{"formula": "LuAgSe2", "sg": "P212121", "case": "-1.2% uniaxial strain along [100]", "observed": "unstrained LuAgSe2 (orthorhombic, AgErSe2 type, P212121): density 7.64 g/cm³ (X-ray density)", "xc": "r2SCAN", "lattice constant a [Å]": 4.096, "lattice constant b [Å]": 6.828, "lattice constant c [Å]": 13.64, "density [g/cm³]": 7.676, "mean distance to the nearest neighbour [Å]": 2.732, "shortest distance from Se to its first shell of neighbours [Å]": 2.705}
{"formula": "Be3CS", "sg": "P3m1", "case": "-1.2% biaxial strain in the (0001) plane", "xc": "GW (G0W0@PBE)", "computed band gap [eV]": 2.14}
{"formula": "trigonal FeCoNi", "sg": "P3m1", "case": "-1% uniaxial strain along [0001]", "xc": "PBEsol", "lattice constant a [Å]": 2.463, "lattice constant c [Å]": 6.036, "density [g/cm³]": 9.082, "mean distance to the nearest neighbour [Å]": 2.455, "shortest distance from Co to its first shell of neighbours [Å]": 2.451, "longest distance from Co to its first shell of neighbours [Å]": 2.477}
{"formula": "Mg3N2O8", "sg": "P21/c", "case": "+2% uniaxial strain along [001], other dimensions held", "xc": "PBE", "energy relative to the unstrained cell [meV/atom]": 1.482, "uniaxial stress, positive in tension [GPa]": 2.679}